First-principles data

Compound, Symmetry, Method, Remark, Energy relative to the wurtzite structure [meV/atom]
BN, P63/mmc, DFT (LDA), -, 1719
cadmium sulfide, #194, DFT-PBE, doubtful: it includes the strain energy of another functional's geometry, 177.2
zinc telluride, #216, optB86b-vdW, -, -7.07
rocksalt silicon carbide, #225, GFN1-xTB (tight binding), -, 801.3
cadmium selenide, #194, DFT-r2SCAN, doubtful: it includes the strain energy of another functional's geometry, 139.9
cubic boron phosphide, -, MS2, -, -13.23
zincblende cadmium telluride, #216, BLYP, -, -1.50
zincblende zinc oxide, -, PET-OMAD-S+D3(BJ) (machine-learned potential), -, 5.42